First-principles data

* Al2Ti (space group Cmmm), antisite disorder, long-range order parameter -0.01, where 1 is ordered and 0 random, begun with parallel moments: DFT (PBEsol) (remark: relaxed without spin) typical distance from Ti to the nearest Ti 2.79 Å, typical distance from Ti to the nearest Al 2.75 Å, typical distance from Al to the nearest Al 2.77 Å